Simulation summary

WMo3S8 in P-6m2; GFN1-xTB (tight binding) (remark: doubtful: it relaxed to a cell whose proportions differ from the given one's by over 8%); hole eff. mass (directional harmonic avg.): 0.862 m_e; isotropic shear modulus μ (Hill approximation): 27.12 GPa; Young's modulus (Voigt–Reuss–Hill average): 70.04 GPa; elastic stiffness constant C11: 163.1 GPa; elastic stiffness constant C12: 41.59 GPa